When the reaction As-As + H2O → As-OH + H-As of one molecule with one As-As bond in amorphous-phase As<sub>2</sub>Se<sub>3</sub> (at one 2.57 Å bond picked for a low transition state and for a low product, with the attacked As bonded to 2 Se and 1 As, and the leaving As to 2 Se and 1 As at angles of 97° and 98° to the bond, with the molecule beside it, before it reacts) is calculated with r2SCAN+rVV10 (remark: a learned potential made the glass), the Bader charge of the attacked As is 0.31 e, the Bader charge of the leaving As is 0.36 e, the Bader charge of the molecule's O is -1.27 e and the Bader charge of the transferred H is 0.62 e.